Simulation summary

LiPtAs (space group F-43m, cubic) by a learned potential, which relaxed it where DFT didn't => MLFF-relaxed volume 16.21 Å³/atom, ΔE_f (MLIP-only relaxation) -0.457 eV/atom, MLIP hull distance at the MLIP-optimized geometry 184 meV/atom
Sr2CoH6I (space group R-3m) by r2SCAN+rVV10 => calculated band gap 2.6 eV